Calculated properties

1. an O vacancy with added S near the interface of amorphous Al2O3 on amorphous SiO2, 0.6 Å into the amorphous Al2O3 from interface 1: HSE06 hybrid DFT (remark: one site in one model; a metastable level; this method missed its lab check) (+1/0) charge transition level above the a-Al₂O₃ VBM 1.24 eV